Simulation summary

L12 Fe3Pt (Pm-3m), +4.5% uniaxial strain along [110], other dimensions held by MACE-MPA-0 (machine-learned potential) => strain energy 19.98 meV atom⁻¹, σ (uniaxial, tension positive) 10.46 GPa
La4Ag2PbGa (R-3m), +3.6% uniaxial strain along [11-20], other dimensions held by MACE-MPA-0 (machine-learned potential) => strain energy 7.962 meV atom⁻¹, σ (uniaxial, tension positive) 2.377 GPa
Fe2Nb2Sc2SiGe3 (Cm), -1.5% equibiaxial strain in (100) by PET-MAD-S 1.6 (machine-learned potential) => strain energy 5.355 meV atom⁻¹, average in-plane stress (tensile positive) -3.693 GPa
Cu2AgNi (P2/m), +2% equibiaxial strain in (100) by EAM (force field) => strain energy 5.022 meV atom⁻¹, average in-plane stress (tensile positive) 2.887 GPa
Ni5Ir (C2/m), +1.6% uniaxial deformation along [001] by PET-OMat-S (machine-learned potential) => strain energy 2.186 meV atom⁻¹, σ (uniaxial, tension positive) 3.724 GPa
h-WO3 (P6/mmm), shear strain of +1.12% between the [1-100] and [0001] directions by AM05 => strain energy 0.353 meV atom⁻¹, stress in shear 0.673 GPa
In5GaAs3Sb3 (Pmm2), +3.6% uniaxial deformation along [100] by PBEsol => strain energy 7.264 meV atom⁻¹, σ (uniaxial, tension positive) 2.098 GPa
Ti2PtNiSi2 (R3m), +1.2% uniaxial strain along [11-20] by PET-OMat-S+D3(BJ) (machine-learned potential) => strain energy 1.393 meV atom⁻¹, σ (uniaxial, tension positive) 2.531 GPa
Bi2ZnBa2 (Ibam), +2.4% [010] uniaxial strain, lateral dimensions fixed by PBEsol => strain energy 3.771 meV atom⁻¹, σ (uniaxial, tension positive) 1.423 GPa
InGa6P3As4 (R3m), +3% biaxial strain in the (0001) plane by r²SCAN => strain energy 20.20 meV atom⁻¹, average in-plane stress (tensile positive) 4.626 GPa
In4BAs3Sb2 (R3m), +1.5% equibiaxial strain in (11-20) by PBEsol => strain energy 3.964 meV atom⁻¹, average in-plane stress (tensile positive) 1.593 GPa
MoWSSe2Te (P3m1), +1% equibiaxial strain in (0001) by r2SCAN+D3(BJ) => strain energy 2.708 meV atom⁻¹, average in-plane stress (tensile positive) 2.134 GPa
GaAlCu3NiHf2 (P3m1), +0.75% equibiaxial strain in (0001) by PET-OMat-S (machine-learned potential) => strain energy 1.345 meV atom⁻¹, average in-plane stress (tensile positive) 1.909 GPa
IrSbTe (P2_13), +1% equibiaxial strain in (111) by MACE-MPA-0+D3(BJ) (machine-learned potential) => strain energy 3.406 meV atom⁻¹, average in-plane stress (tensile positive) 2.436 GPa
Al3In3P4As2 (P3m1), +1% equibiaxial strain in (0001) by GFN1-xTB (tight binding) => strain energy 1.545 meV atom⁻¹, average in-plane stress (tensile positive) 1.104 GPa
MnTe (P6_3/mmc), +2% equibiaxial strain in (0001) by MACE-MPA-0 (machine-learned potential) => strain energy 4.182 meV atom⁻¹, average in-plane stress (tensile positive) 1.385 GPa